Simulation summary

Crystal	Symmetry	Case	Functional	Result
trigonal Mg4W3Mo3O16	P3m1, #156	compare: mixture	RPBE against the same mixture relaxed again	energy in RPBE above the mixture of its competing phases 36 meV per atom
Ba2Pd	P-3m1	-	r2SCAN	width of the hyperbolic range of photon energy 0.00 eV; chroma C* 15; lightness L* 72; redness a* -2; yellowness b* 15; least plasma energy over polarisations 2.29 eV
monoclinic NaYSnTe3	C2/m, #12	-	r²SCAN+rVV10	net moment 0.00 μB/atom
tetragonal Hf4CN3	I4/mmm, #139	-	r2SCAN	root-mean-square Fermi velocity 9.63 10⁵ m/s; plasma frequency along a 7.99 eV; plasma frequency along b 7.99 eV; plasma frequency along c 4.89 eV